Calculated properties

amorphous HfO2 with 6.7 OH per nm², reaction C6H5FN* + H* → FC6H4NH2 at a full inhibitor layer of FC6H4NH2 (bound by FC6H4NH2 + OH* → C6H5NF* + H2O; 3.3 per nm²), 1.19 nm² cell
functional: transition-state theory on rev-vdW-DF2//r²SCAN+rVV10
remark: r2SCAN+rVV10 missed its lab check on layers' densities and losses; one patch of a glass that a learned potential made; with estimated vibrations
common logarithm of the net per-site reaction rate in s⁻¹ at 150 °C, competition from other reactions ignored: 1.8
common logarithm of the net per-site reaction rate in s⁻¹ at 250 °C, competition from other reactions ignored: 4.1
common logarithm of the net per-site reaction rate in s⁻¹ at 350 °C, competition from other reactions ignored: 5.6
common logarithm of the net per-site reaction rate in s⁻¹ at 450 °C, competition from other reactions ignored: 6.7